DFT results

When monoclinic Ga2TeS (P2/m) is calculated with PET-MAD-S 1.6+D3(BJ) (machine-learned potential), the formation energy is -0.61 eV/atom. When the orthorhombic Cu2GeSeTe2(100) surface (Imm2) (4.2 Å thick film) is calculated with vdW-DF-C09, the calculated minimum direct energy gap is 0.798 eV. We ran DFT-HSE06 on the (001) surface of Au6CuIn2 (P42/mnm) (6.0 Å film) (remark: doubtful: it includes the strain energy of another functional's geometry) and found that its surface formation energy is 0.97 J m⁻². When the point defect Y_i (q = 0) in tetragonal MgY2Cu2 (P4/mbm) (30-atom supercell, referenced to the pure elements) is calculated with DFT-r2SCAN (remark: doubtful), the formation energy E_f is 1.93 eV.